Calculated properties

Formula, Functional, Remark, ΔEr (each adsorbed species calculated separately) [eV]
"C–F bond cleavage in chemisorbed CF, leaving C and F adatoms on Ir(111)", optB88-vdW//rev-vdW-DF2, not checked against measurements, 0.56